Compound & Symmetry & Method & Result & experiment \\
\hline
CsAgF2 & I4/mcm & r2SCAN+rVV10 & total magnetic moment per atom 0.00 μB per atom & - \\
mercury chromium selenide (HgCr$_{2}$Se$_{4}$) & Fd$\bar{3}$m, No. 227 & r2SCAN meta-GGA & total magnetic moment per atom 0.86 μB per atom & saturation moment per atom = 0.771 μB (spinel, 4 K) \\
lithium cobalt fluoride (LiCoF$_{4}$) & P2$_{1}$, No. 4 & r2SCAN meta-GGA & enthalpy of formation -2.51 eV/atom & - \\
Ta-Ir compound TaIr$_{7}$ & Fm$\bar{3}$m, No. 225 & r2SCAN meta-GGA & total magnetic moment per atom 0.00 μB per atom & - \\
eitelite Na$_{2}$Mg(CO$_{3}$)$_{2}$ & - & DD-r2SCANH & bandgap difference (lowest direct − fundamental, DD-r2SCANH) 0.10 eV & - \\
barium bismuth hydride (Ba$_{2}$BiH) & P4/nmm, No. 129 & r2SCAN+rVV10 & ρ$_{calc}$ 6.16 g/cm^3; energy relative to competing phases -46 meV atom⁻¹; crystal binding energy relative to isolated atoms 3.38 eV/atom & - \\
Na-Pb compound NaPb$_{3}$ & I4/mmm, No. 139 & r2SCAN meta-GGA & ρ$_{calc}$ 9.10 g/cm^3; crystal binding energy relative to isolated atoms 2.54 eV/atom; electronic density of states at the Fermi level N(E$_{F}$) 0.41 per eV per atom & - \\
RbMn$_{2}$AsS & Cmmm, No. 65 & r2SCAN+rVV10 & volume 23.5 Å³/atom & - \\
EuWON$_{2}$ & P4/mmm, No. 123 & r2SCAN meta-GGA & maximum on-site magnetic moment 6.58 μ_B; saturation magnetic polarisation J$_{s}$ 1.23 T; magnitude of the spin polarization at the Fermi level 81 %; energy change from FM to the most stable non-FM ordering 10 meV per magnetic atom & - \\
potassium iron oxide (K$_{3}$Fe$_{4}$O$_{8}$) & P$\bar{4}$, No. 81 & r2SCAN+U & total magnetic moment per atom 0.07 μB per atom & - \\
SrCu$_{2}$Cd(CN)$_{4}$ & Pm, No. 6 & r2SCAN meta-GGA & enthalpy of formation -0.02 eV/atom & - \\
Mn-Fe-Co compound MnFeCo$_{2}$ & Fm$\bar{3}$m, No. 225 & r2SCAN meta-GGA & total magnetic moment per atom 2.28 μB per atom & - \\